Within HSEsol, ZrCuAl(10-10) surface (P-62m) (11.3 Å slab) is found to have a density of states within about 0.2 eV of the Fermi energy of 0.624 states/eV per atom.